Simulation summary

We ran HISS on H_i in a-In-W-O (In:W = 14:1) (156-atom supercell, sample 3, E_F at the CBM, referenced to ½H₂) (remark: a learned potential made the glass; the activation energy is too high, to judge by measurements on In-Ga-Zn oxides) and found that its sum of the lowest formation energy and the long-range migration barrier, charge +1 is 0.25 eV.